Calculated properties

Formula; Symmetry; Functional; D(E) averaged from about 0.2 eV below to about 0.2 eV above EF [states/eV per atom]
Ni3 Y1 Zn2; Cmmm; r2SCAN-L; 0.663